Calculated properties

hybrid DFT (HSE06) run on B3 aluminum phosphide, +3% shear strain between [110] and [001] finished: calculated smallest valence-to-conduction band gap at the same k-point = 3.974 eV; vs experiment: unstrained AlP (F-43m): smallest direct gap = 3.6 eV (298 K)
hybrid DFT (HSE06) run on orthorhombic Ge1 Hf2 O8 Sn1 (space group Cmm2) finished: calculated smallest valence-to-conduction band gap at the same k-point = 4.359 eV, directionally averaged hole effective mass (harmonic mean) = 1.802 mₑ
vdW-DF run on trigonal Cs1 I3 K2 (space group P-3m1), on the lattice of RbK2I3 finished: calculated smallest valence-to-conduction band gap at the same k-point = 3.956 eV
DFT (PBEsol) run on rhombohedral Au1 F1 O2 Sr2 (space group R-3m) finished: calculated smallest valence-to-conduction band gap at the same k-point = 2.615 eV
DSH run on monoclinic Hf2 O7 Sc2 (space group C2/m) finished: calculated smallest valence-to-conduction band gap at the same k-point = 7.549 eV
DFT (LDA) run on tetragonal Cd2 Se1 Te1 (space group P-4m2) finished: calculated smallest valence-to-conduction band gap at the same k-point = 0.359 eV
Hartree-Fock run on rhombohedral Al3 B1 Ga1 P5 (space group R3m) finished: calculated smallest valence-to-conduction band gap at the same k-point = 7.736 eV
hybrid DFT (HSE06) run on cubic ZnTiF6 (zinc hexafluorotitanate) (space group Fm-3m) finished: calculated smallest valence-to-conduction band gap at the same k-point = 6.678 eV